DFT results

[r²SCAN] Ta3Mo in P4/nmm: mean Bader charge (Ta) = 0.20 e, mean Bader charge (Mo) = -0.60 e
[r2SCAN+rVV10] C22H30MgO10 in P-1: mean Bader charge (Mg) = 1.78 e, mean Bader charge (H) = 0.12 e, mean Bader charge (C) = 0.33 e, mean Bader charge (O) = -1.26 e
[r2SCAN+U+rVV10] C12H20Ca2CuN6O22 in #2: mean Bader charge (Ca) = 1.67 e, mean Bader charge (Cu) = 1.23 e, mean Bader charge (C) = 0.98 e, mean Bader charge (O) = -1.08 e, mean Bader charge (N) = -0.57 e, mean Bader charge (H) = 0.54 e
[r2SCAN+U] BaNiO2 in #63: mean Bader charge (Ba) = 1.57 e, mean Bader charge (Ni) = 0.86 e, mean Bader charge (O) = -1.22 e
[r2SCAN+rVV10] Rb3TlTe4 in #71: mean Bader charge (Rb) = 0.79 e, mean Bader charge (Tl) = 0.35 e, mean Bader charge (Te) = -0.68 e
[r²SCAN] MnNi6Ge in #123: mean Bader charge (Mn) = 0.69 e, mean Bader charge (Ni) = -0.15 e, mean Bader charge (Ge) = 0.18 e
[r²SCAN] YAu2Al4 in #62: mean Bader charge (Y) = 1.57 e, mean Bader charge (Au) = -3.58 e, mean Bader charge (Al) = 1.40 e
[r²SCAN] Mg2NbRh3 in #164: mean Bader charge (Mg) = 1.59 e, mean Bader charge (Nb) = 1.31 e, mean Bader charge (Rh) = -1.50 e
[r²SCAN] Y2RhGeSi in #12: mean Bader charge (Y) = 1.60 e, mean Bader charge (Rh) = -1.26 e, mean Bader charge (Ge) = -1.60 e, mean Bader charge (Si) = -0.34 e
[r2SCAN+rVV10] Sn3GeSe4 in #6: mean Bader charge (Sn) = 0.88 e, mean Bader charge (Ge) = 0.66 e, mean Bader charge (Se) = -0.83 e
[r²SCAN] Ti4CrRu3 in #123: mean Bader charge (Ti) = 1.32 e, mean Bader charge (Cr) = -0.78 e, mean Bader charge (Ru) = -1.50 e
[r²SCAN] BiCoSe2 in R-3m: mean Bader charge (Bi) = 0.36 e, mean Bader charge (Co) = 0.60 e, mean Bader charge (Se) = -0.48 e
[r²SCAN] SrPd2As in #62: mean Bader charge (Sr) = 1.38 e, mean Bader charge (Pd) = -0.45 e, mean Bader charge (As) = -0.47 e
[r²SCAN] Sr2MgPt3Ga4 in P-4m2: mean Bader charge (Sr) = 1.41 e, mean Bader charge (Mg) = 1.49 e, mean Bader charge (Pt) = -1.51 e, mean Bader charge (Ga) = 0.06 e
[r²SCAN] La2CuInS5 in #62: mean Bader charge (La) = 1.92 e, mean Bader charge (Cu) = 0.48 e, mean Bader charge (In) = 1.42 e, mean Bader charge (S) = -1.15 e
[r2SCAN+rVV10] K2CdI2Br2 in #40: mean Bader charge (K) = 0.85 e, mean Bader charge (Cd) = 0.90 e, mean Bader charge (I) = -0.61 e, mean Bader charge (Br) = -0.69 e
[r²SCAN] HgZrTeO6 in #163: mean Bader charge (Hg) = 1.24 e, mean Bader charge (Zr) = 2.69 e, mean Bader charge (Te) = 3.42 e, mean Bader charge (O) = -1.23 e
[r²SCAN] IrZn5 in #65: mean Bader charge (Ir) = -1.04 e, mean Bader charge (Zn) = 0.21 e
[r²SCAN] LiAl(PO4)(OH) in #2: mean Bader charge (Li) = 0.91 e, mean Bader charge (Al) = 2.62 e, mean Bader charge (H) = 0.61 e, mean Bader charge (P) = 3.90 e, mean Bader charge (O) = -1.61 e
[r²SCAN] NaAgRhCl6 in #163: mean Bader charge (Na) = 0.87 e, mean Bader charge (Ag) = 0.77 e, mean Bader charge (Rh) = 1.12 e, mean Bader charge (Cl) = -0.46 e
[r2SCAN+U] Tl3UCl6 in #14: mean Bader charge (Tl) = 0.77 e, mean Bader charge (U) = 2.13 e, mean Bader charge (Cl) = -0.74 e
[r²SCAN] TiVSe3 in #148: mean Bader charge (Ti) = 1.68 e, mean Bader charge (V) = 1.29 e, mean Bader charge (Se) = -0.99 e
[r²SCAN] Pt3Zn in #139: mean Bader charge (Pt) = -0.26 e, mean Bader charge (Zn) = 0.79 e
[r²SCAN] LaPt2Al9 in #141: mean Bader charge (La) = 1.34 e, mean Bader charge (Pt) = -4.19 e, mean Bader charge (Al) = 0.78 e
[r²SCAN] HfCrZn4 in #216: mean Bader charge (Hf) = 1.33 e, mean Bader charge (Cr) = 0.36 e, mean Bader charge (Zn) = -0.42 e
[r²SCAN] Co2Ta9S6 in #189: mean Bader charge (Co) = -1.44 e, mean Bader charge (Ta) = 1.10 e, mean Bader charge (S) = -1.17 e
[r²SCAN] LaRhPdIn in #164: mean Bader charge (La) = 1.50 e, mean Bader charge (Rh) = -0.94 e, mean Bader charge (Pd) = -0.82 e, mean Bader charge (In) = 0.27 e
[r²SCAN] Sc2Co3Si4 in #64: mean Bader charge (Sc) = 1.54 e, mean Bader charge (Co) = -0.76 e, mean Bader charge (Si) = -0.20 e
[r2SCAN+rVV10] Hf(HPO3)2 in #147: mean Bader charge (Hf) = 2.87 e, mean Bader charge (H) = -0.57 e, mean Bader charge (P) = 3.70 e, mean Bader charge (O) = -1.52 e
[r²SCAN] Sr3AuGe3 in #12: mean Bader charge (Sr) = 1.36 e, mean Bader charge (Au) = -1.05 e, mean Bader charge (Ge) = -1.01 e
[r²SCAN] Heusler Pd2TiAl in Fm-3m: mean Bader charge (Pd) = -1.51 e, mean Bader charge (Ti) = 1.53 e, mean Bader charge (Al) = 1.49 e
[r2SCAN+U+rVV10] TlAuVCl6 in #1: mean Bader charge (Tl) = 0.79 e, mean Bader charge (Au) = 0.38 e, mean Bader charge (V) = 1.89 e, mean Bader charge (Cl) = -0.51 e